Mg$_2$In$_3$MnS$_8$ (No. 166), pressure: 1 GPa by HSE → total magnetic moment per atom 0.29 μ_B/atom
NbRuCo$_4$ (No. 216) by rMS-RPBEl → total magnetic moment per atom 1.15 μ_B/atom
NaTlMnH6 (F-43m) by rSCAN (remark: not the ground state) → total magnetic moment per atom 0.33 μ_B/atom
Co2Au5Si (Pbam) by HSE → total magnetic moment per atom 0.44 μ_B/atom
K3NiO2 (P42/mnm), -3% biaxial strain in the (110) plane, other dimensions held by HSE → total magnetic moment per atom 0.17 μ_B/atom
Co$_3$Pt$_3$Cu (No. 8), applied [001]–[010] shear of +6.75% by HSEsol (remark: doubtful: the run may have ended in a false, metastable or unconverged electronic or spin state) → total magnetic moment per atom 0.98 μ_B/atom
Ti$_3$Co$_5$Al$_4$ (No. 25), biaxially strained by +3% in the (010) plane by TASK (remark: doubtful) → total magnetic moment per atom 0.16 μ_B/atom
Rb$_3$CrTe$_4$ (No. 217), biaxially strained by -0.5% in the (001) plane by WC → total magnetic moment per atom 0.13 μ_B/atom
Ta3FePt (Cmme) by HSE → total magnetic moment per atom 0.50 μ_B/atom
cubic Mn$_3$B$_7$O$_{13}$Br, uud state by PBEsol+U → total magnetic moment per atom 0.21 μ_B/atom
TiPt$_3$SiGe (No. 187) by mBEEF → total magnetic moment per atom 0.12 μ_B/atom
MnTeS$_2$ (No. 166), biaxially strained by +1% in the (0001) plane by HSE → total magnetic moment per atom 1.02 μ_B/atom
Sr2FeCrSe6 (Fm-3m), at 8 GPa by GGA-PBEsol → total magnetic moment per atom 0.54 μ_B/atom
Ca2CuFeO3Se (P4/nmm) by optPBE-vdW → total magnetic moment per atom 0.52 μ_B/atom
Mg$_2$CoCu$_3$O$_6$ (No. 6), uud state by HSE (remark: doubtful: the run may have ended in a false, metastable or unconverged electronic or spin state) → total magnetic moment per atom 0.11 μ_B/atom
MnNi (No. 65) by r²SCAN → total magnetic moment per atom 2.01 μ_B/atom
NbMn$_2$S$_6$ (No. 12) by HSE → total magnetic moment per atom 0.76 μ_B/atom
Ti$_4$CoNi$_8$Al$_3$ (No. 123), pressure: 8 GPa by r2SCAN+rVV10 → total magnetic moment per atom 0.38 μ_B/atom
RuCo$_3$Ge$_3$Si (No. 146) by HSE → total magnetic moment per atom 0.38 μ_B/atom
CrMnSb2O8 (Cmmm) by DFT-LDA → total magnetic moment per atom 0.56 μ_B/atom
Ti$_2$FeCo$_2$ (No. 71), uniaxial strain ∥ [001]: +1% by GGA-PBEsol → total magnetic moment per atom 0.28 μ_B/atom
Gd2CN2O2 (P-3m1), on the lattice of Ho2CN2O2 by r²SCAN → total magnetic moment per atom 2.00 μ_B/atom
Mn$_2$CoPdNi$_2$ (No. 123), pressure: 4 GPa by r²SCAN → total magnetic moment per atom 1.93 μ_B/atom
RuAgF$_6$ (No. 148), +2.4% [0001] uniaxial strain, lateral dimensions fixed by r²SCAN → total magnetic moment per atom 0.38 μ_B/atom
MnSn$_2$ (No. 140), all spins aligned parallel by AM05 → total magnetic moment per atom 0.65 μ_B/atom
C12H12Br2Cl2CuN2 (P-1), +3% biaxial strain in the (001) plane by N12-SX → total magnetic moment per atom 0.03 μ_B/atom
C$_{10}$H$_8$Br$_2$F$_2$Sb$_2$Ni (No. 2), lattice fixed to that of C$_{10}$H$_8$Br$_2$F$_2$Sb$_2$Pt by DFT-LDA → total magnetic moment per atom 0.00 μ_B/atom
MnTe2 (P63mc) by MS-B86bl → total magnetic moment per atom 1.04 μ_B/atom
Chevrel-phase NpMo$_6$Se$_8$, ε$_{biax}$ = +1.5% in the (0001) plane, all other strains zero by r²SCAN → total magnetic moment per atom 0.26 μ_B/atom
PdNi2 (P-3m1) by GGA-PBEsol (remark: doubtful) → total magnetic moment per atom 0.53 μ_B/atom
MoRu$_4$Co$_3$ (No. 35), pressure: 1.5 GPa by r²SCAN → total magnetic moment per atom 0.44 μ_B/atom
Sr$_2$NiTeO$_6$ (No. 71), all spins aligned parallel by LDA (VWN) → total magnetic moment per atom 0.14 μ_B/atom